DFT results

Crystal & Symmetry & System & Method & Remark & Result \\
\hline
cubic VC & Fm-3m, cubic & cleavage along the (110) plane, with a stepped cut in a cell of 4.14 × 5.86 Å & r2SCAN+rVV10 on r2SCAN geometries & not checked against measurements; r2SCAN probably overstates the clean faces' magnetism; the slab has begun to turn into another phase & ideal work of separation to form two relaxed surfaces in the most favorable configuration found with r2SCAN 5.22 J m⁻² \\
Ru & P63/mmc & cleavage through a sheet of In on Ru sites in the (0001) plane, 3.95 In per nm² or 1 per 4 primitive cells of the plane, neutral cell, cut between atomic planes 2.13 Å apart & PBEsol on rescaled r2SCAN geometries & not checked against measurements; may be of another magnetic state & relaxed work of separation W$_{sep}$ (both surfaces combined) 4.58 J m⁻² \\